Simulation summary

formula  symmetry  functional  remark  result
orthorhombic In₄AlP₄As  Imm2  MACE-MPA-0 (machine-learned potential)  -  bulk modulus B_0 70 GPa
Ag2ZnO2  P21/c  mBJ  -  calculated bandgap 0.55 eV
B2 CoAl  Pm-3m  SevenNet-0 (machine-learned potential)  -  V/N 11.6 Å^3/atom
monoclinic SnPtSe₄  P2₁/m  HSE06 hybrid DFT  doubtful: the step to a band edge, which was taken from another method's bands, may not hold here  calculated bandgap 0.30 eV